Simulation summary

With r²SCAN, we obtain for a neutral F interstitial in MoO3 (Pnna) (32-atom cell) (remark: doubtful) a net spin moment of the cell of 0.334 μB and a largest spin moment on one atom of 0.045 μB.
With HSE, we obtain for CsYIn2Br6 (No. 146) a calculated widest gap near the Fermi level of 3.876 eV and a calculated gap between filled and empty levels of 3.876 eV.
Calculations on a neutral gallium monovacancy (V_{Ga}) in BaSrPd2Ga2 (No. 164) (24 atoms/cell) with r²SCAN+SOC yield a density of states within about 0.4 eV of the Fermi level of 0.637 states/eV per atom.
With r²SCAN, we obtain for a neutral nickel monovacancy (V_{Ni}) (site 2 of 2) in CuNi2TeO6 (No. 146) (40-site supercell, all Δμ = 0 relative to the elemental phases) (remark: doubtful) a formation energy of 2.48 eV.
With PET-OMAD-S (machine-learned potential), we obtain for CsInBr3 (No. 2) a lowest optical phonon at the zone centre (negative if imaginary) of 28.95 cm⁻¹.
Calculations on the (100) surface of Rb4IrO4 (I4/m) (4.1 Å film) with HISS (remark: not the ground state) yield an electron affinity of 1.11 eV.
With GGA-PBEsol, we obtain for the (100) surface of CaPd2PAs (I4mm) (6.3 Å film) a work function of 4.06 eV.
Calculations on the (110) facet of Ni3Ga2Al (No. 123) (8.1-Å-thick slab) with HSE12 yield a calculated band gap of 0.00 eV.
With r²SCAN+SOC, we obtain for the (10-10) facet of Mg3La3Pd2In (No. 189) (13.0-Å-thick slab) a density of states within about 0.2 eV of the Fermi level of 0.803 states/eV per atom.
With GGA-PBEsol, we obtain for Ba2Cu3O5 (No. 65) a volume of 14.7 Å³ per atom.
Calculations on SmRu3B2 (No. 191) with N12 yield a density of states within about 0.4 eV of the Fermi level of 1.455 states/eV per atom, a spin polarisation near the Fermi level of 53.83 % and a largest spin moment on one atom of 5.365 μB.
Calculations on Hf3PdNi2Al3 (P-62m) with r²SCAN+SOC yield a density of states within about 0.4 eV of the Fermi level of 0.410 states/eV per atom.